First-principles data

Formula  Symmetry  System  Theory  Result
PtPdSi  P3m1  +1.5% shear strain between [1-100] and [0001]  MACE-MPA-0 (machine-learned potential)  E_strained − E_unstrained 0.857 meV/atom; shear stress τ 1.186 GPa
GaAl4As5  R3m  +2.4% biaxial strain in the (0001) plane  DFT (PBE)  E_strained − E_unstrained 12.06 meV/atom; average in-plane stress (tensile positive) 3.320 GPa
thallium(I) iodide (TlI)  -  2D sheet, biaxial in-plane strain ε = +1.5%  SCAN  E_strained − E_unstrained 2.560 meV/atom; avg. in-plane σ_2D (tension > 0) 0.453 N/m
CoFeNi2  Cm  +3% (001) biaxial strain, out-of-plane dimension fixed  MEAM (force field)  E_strained − E_unstrained 25.42 meV/atom; average in-plane stress (tensile positive) 11.13 GPa
SSe7W4  Cm  +3% uniaxial strain parallel to [100]  GFN1-xTB (tight binding)  E_strained − E_unstrained 2.904 meV/atom; longitudinal stress in uniaxial tension (+) or compression (−) 1.466 GPa
4H-silicon carbide  P63mc  +2% uniaxial strain parallel to [11-20]  LAK  E_strained − E_unstrained 6.317 meV/atom; longitudinal stress in uniaxial tension (+) or compression (−) 9.684 GPa
C2MoSi  P-4m2  (001) biaxial strain, ε = +1%  PET-OMAD-S (machine-learned potential)  E_strained − E_unstrained 1.492 meV/atom; average in-plane stress (tensile positive) 2.020 GPa
Cd3Ga2O6  R3m  +3% strain along the [11-20] axis, no transverse cell relaxation  MACE-MPA-0 (machine-learned potential)  E_strained − E_unstrained 4.980 meV/atom; longitudinal stress in uniaxial tension (+) or compression (−) 3.680 GPa
BaO6SrZr2  P4/mmm  (001) biaxial strain, ε = -2%  PET-OMAD-S (machine-learned potential)  E_strained − E_unstrained 13.58 meV/atom; average in-plane stress (tensile positive) -7.923 GPa
Fe2NiPt3  P2/m  strained +1.5% in shear between [001] and [010]  MACE-MPA-0 (machine-learned potential)  E_strained − E_unstrained 0.776 meV/atom; shear stress τ 1.192 GPa
double perovskite strontium magnesium molybdate  I4/m  -1.2% uniaxial strain parallel to [100]  PET-OMat-S (machine-learned potential)  E_strained − E_unstrained 1.070 meV/atom; longitudinal stress in uniaxial tension (+) or compression (−) -2.245 GPa
Si2Sn  I-4m2  (110) biaxial strain, ε = -0.8%  PET-MAD-S 1.6 (machine-learned potential)  E_strained − E_unstrained 1.050 meV/atom; average in-plane stress (tensile positive) -0.855 GPa
CaO9Pb2Zr3  Amm2  -1% uniaxial strain parallel to [010]  MACE-MPA-0 (machine-learned potential)  E_strained − E_unstrained 0.802 meV/atom; longitudinal stress in uniaxial tension (+) or compression (−) -1.699 GPa
BaHf2O6Pb  Pmm2  +2.4% strain along the [001] axis, no transverse cell relaxation  DFT (PBEsol)  E_strained − E_unstrained 6.054 meV/atom; longitudinal stress in uniaxial tension (+) or compression (−) 5.589 GPa
RuW7  Im-3m  +1.6% uniaxial strain parallel to [111]  CHGNet 0.3.0 (machine-learned potential)  E_strained − E_unstrained 2.441 meV/atom; longitudinal stress in uniaxial tension (+) or compression (−) 2.903 GPa
MgZn6O7  C2/m  -1.2% uniaxial strain along [010]  DFT (PBEsol)  E_strained − E_unstrained 0.996 meV/atom; longitudinal stress in uniaxial tension (+) or compression (−) -2.608 GPa
Al8Ni2PtRu  C2  strained +3.38% in shear between [010] and [100]  PET-OMAD-S (machine-learned potential)  E_strained − E_unstrained 2.803 meV/atom; shear stress τ 1.760 GPa
MgTe  Fm-3m  +1.5% biaxial strain in the (001) plane, other dimensions held  DFT (PBEsol)  E_strained − E_unstrained 4.207 meV/atom; average in-plane stress (tensile positive) 1.702 GPa
Zn3SeTe2  P3m1  +2% biaxial strain in the (0001) plane, other dimensions held  SevenNet-0 (machine-learned potential)  E_strained − E_unstrained 6.922 meV/atom; average in-plane stress (tensile positive) 1.917 GPa
titania (TiO2)  P3121  +1% uniaxial strain parallel to [11-20]  rigid-ion Morse (force field)  E_strained − E_unstrained 0.379 meV/atom; longitudinal stress in uniaxial tension (+) or compression (−) 0.641 GPa
Ge3MoSi3W2  I4mm  (001) biaxial strain, ε = +1%  PET-MAD-S 1.6 (machine-learned potential)  E_strained − E_unstrained 3.715 meV/atom; average in-plane stress (tensile positive) 4.141 GPa
Nb5S8  -  sheet, +1.6% biaxial strain in its plane  PET-OMAD-S (machine-learned potential)  E_strained − E_unstrained 5.808 meV/atom; avg. in-plane σ_2D (tension > 0) 3.934 N/m
HfMoN2  P-6m2  (0001) biaxial strain, ε = -2%  PET-MAD-S 1.6 (machine-learned potential)  E_strained − E_unstrained 16.78 meV/atom; average in-plane stress (tensile positive) -12.94 GPa
germanium monoselenide (GeSe)  -  2D sheet, biaxial in-plane strain ε = +0.5%  PET-OMat-S (machine-learned potential)  E_strained − E_unstrained 0.377 meV/atom; avg. in-plane σ_2D (tension > 0) 0.204 N/m
β-quartz silicon dioxide  -  -1.2% uniaxial strain parallel to [1-100]  PET-OMat-S (machine-learned potential)  E_strained − E_unstrained 0.768 meV/atom; longitudinal stress in uniaxial tension (+) or compression (−) -1.458 GPa
Cu4In3AlO8  P2/m  +0.5% uniaxial strain along [001]  DFT (r2SCAN)  E_strained − E_unstrained 0.188 meV/atom; longitudinal stress in uniaxial tension (+) or compression (−) 1.251 GPa
LaAg2  Imma  +2% biaxial strain in the (010) plane  MACE-MPA-0 (machine-learned potential)  E_strained − E_unstrained 5.714 meV/atom; average in-plane stress (tensile positive) 1.792 GPa
18R-zinc sulphide  R3m  (0001) biaxial strain, ε = +1.5%  DFT (PBE)  E_strained − E_unstrained 3.689 meV/atom; average in-plane stress (tensile positive) 2.090 GPa
lithium zinc phosphide (LiZnP)  F-43m  +0.5% uniaxial strain parallel to [001]  DFT-LDA  E_strained − E_unstrained 0.137 meV/atom; longitudinal stress in uniaxial tension (+) or compression (−) 0.601 GPa
Mo2S4SeTeW  -  2D sheet, biaxial in-plane strain ε = -1.5%  Stillinger-Weber (force field)  E_strained − E_unstrained 5.494 meV/atom; avg. in-plane σ_2D (tension > 0) -2.028 N/m
scandium(III) telluride (Sc2Te3)  -  2D sheet, uniaxial strain ε_xx = +1%, x ∥ shortest lattice vector  PET-MAD-S 1.6 (machine-learned potential)  E_strained − E_unstrained 0.656 meV/atom; uniaxial membrane stress (negative in compression) 0.691 N/m
InGaPAs  P3m1  +1% biaxial strain in the (0001) plane  GFN1-xTB (tight binding)  E_strained − E_unstrained 1.836 meV/atom; average in-plane stress (tensile positive) 1.185 GPa